DFT results

## Sr₂RhPd₃In₄ (C222), Cd_{In} center (site 2 of 3), substitution level 1/12
hybrid DFT (HSE06) results
substitution energy: 0.38 eV

## AgCuAl₂Se₄ (100) (I4̄2m), 8.4 Å thick layer
DFT (PBEsol) results
electron affinity χ: 4.92 eV